Computed values

indium gallium antimonide In$_{2}$GaSb$_{3}$ (Imm2), (0 1 0)-oriented surface, 20.3 Å film by DFT-LDA (remark: doubtful: it includes the strain energy of another functional's geometry) => E$_{surf}$ 0.5 J/m²